{"compound": "AgCoTe2", "space_group": "#166", "method": "r2SCAN", "average DOS within approximately ±0.4 eV of the Fermi level [states/eV per atom]": 0.351}
{"compound": "AlB7N4P4", "space_group": "#8", "system": "2D sheet, 1 layer", "method": "LDA", "remark": "doubtful: it includes the strain energy of another functional's geometry", "formation energy [eV per atom]": -0.48}
{"compound": "Y2CuTe", "space_group": "#11", "system": "Cd substituting for Cu, 1 in 8", "method": "r2SCAN", "ΔE_sub [eV]": -0.19}
{"compound": "SrRhGeSi2", "space_group": "I4mm", "system": "neutral Rh vacancy, 25-atom cell", "method": "MGGAC", "average DOS within approximately ±0.4 eV of the Fermi level [states/eV per atom]": 0.341}
{"compound": "barium azide", "space_group": "#11", "system": "La substituting for Ba, 1 in 4", "method": "MACE-MPA-0 (machine-learned potential)", "ΔE_sub [eV]": -0.07}
{"compound": "lapieite (CuNiSbS3)", "system": "(001) surface plane, 12.1 Å film", "method": "PBEsol", "ionization potential [eV]": 5.07}
{"compound": "LaPdGa", "space_group": "P-6m2", "system": "In substituting for Ga, 1 in 12", "method": "HSE06", "ΔE_sub [eV]": 0.33}
{"compound": "Rb2AcYSe4", "space_group": "#10", "system": "I substituting for Se (next to 2 Ac, 3 Rb and 1 Y), 1 in 16", "method": "PBEsol", "calculated largest energy gap near the Fermi level [eV]": 2.001, "calculated E_LUMO − E_HOMO [eV]": 0.000}
{"compound": "2H-MoSSe", "space_group": "#186", "method": "r²SCAN+D3(BJ)", "cell length a [angstrom]": 3.234, "c-axis lattice parameter [angstrom]": 12.63, "ρ_calc [g cm⁻³]": 6.007, "mean nearest-neighbour distance [angstrom]": 2.445, "avg. interlayer spacing [angstrom]": 6.316}
{"compound": "AgCuCdSiTe4", "space_group": "#82", "method": "r2SCAN", "formation energy [eV per atom]": -0.23}
{"compound": "lithium metagermanate", "space_group": "#44", "method": "PBEsol", "calculated electronic band gap [eV]": 2.83, "lab value": "Li2GeO3 (phase not stated): optical gap = 6.0 eV (approximate value, photoluminescence)"}
{"compound": "BaNi3P2", "space_group": "C2/m", "system": "(100) surface, 19.8 Å film", "method": "MS-B86bl", "remark": "doubtful: it includes the strain energy of another functional's geometry", "E_surf [J/m^2]": 1.05}